According to HSE, a rhombohedral NiB₄(112̄0) slab (R3̄m, no. 166) (5.8 Å film) has an electronic density of states near the Fermi level (within about 0.2 eV) of 0.064 states/eV per atom.